Calculations on Li2MnCl6 in #14 with r2SCAN+U yield an effective DOS Nv (T = 300 K) of 1e+21 cm^-3, an energy separation to the next valence band of the same spin of 0.00 eV and a splitting between the highest spin-up and highest spin-down valence states of 0.01 eV.